r2SCAN+rVV10 gives In6P4SbAs (C222, orthorhombic) (remark: doubtful: it includes the strain energy of another functional's geometry) a ΔEf of -0.30 eV per atom.

HSE06 gives SrCa2Zn2 (Cmmm) (remark: doubtful: it includes the strain energy of another functional's geometry) a ΔEf of -0.16 eV per atom.

r2SCAN gives Mg3SnSSe3 (Cm) a ΔEf of -1.17 eV per atom.

BLYP predicts that calcium aluminum germanide (Ca3Al2Ge4) (C2/m, monoclinic) (remark: doubtful: it includes the strain energy of another functional's geometry) has a ΔEf of -0.56 eV per atom.

HSE06 gives niobium palladium sulfide (Nb3PdS6) (R-3, rhombohedral) (remark: doubtful: it includes the strain energy of another functional's geometry) a ΔEf of -1.01 eV per atom.

r2SCAN gives a free-standing 2D crystal of manganese cobalt oxide (Mn2CoO6) (P-31m, trigonal) (1 ML) (remark: doubtful: it includes the strain energy of another functional's geometry) a ΔEf of -1.60 eV per atom.

PET-OMAD-S (machine-learned potential) predicts that the Pd-Cu-Au compound Pd7CuAu (Cm, monoclinic) has a ΔEf of -0.04 eV per atom.

PBEsol gives Rb2Na4AsP (Pmm2, orthorhombic) a ΔEf of -0.31 eV per atom.